Calculations on a surface O atom (bonded to H and Si, and to Hf of the adsorbate; level with the adsorbate-free surface's top heavy atom) beside the adsorbed product of the step Hf-O-H* + Sn(NMe2)4 → Hf-O-Sn(NMe2)3* + HNMe2 (earlier: HfCl4 binds at O-H and loses Cl as HCl, then H2O replaces the grafted group's Cl with OH, releasing HCl (three times)) on α-cristobalite SiO2(101) with 4.9 single silanols per nm² (coverage 0.61 per nm²) with r2SCAN ΔSCF on r2SCAN+rVV10 geometries (remark: its lab check passed, but had no case like this; the product may have lower forms) yield a core-level O 1s binding energy (from the vacuum level of the adsorbate-free surface, calibrated to one measured line) of 539.43 eV, a core-level O 1s binding-energy shift (relative to the substrate's own line) of 1.46 eV, an initial-state part of the O 1s shift (relative to the substrate's own line) of 1.32 eV and a final-state (screening) part of the O 1s shift (relative to the substrate's own line) of 0.14 eV.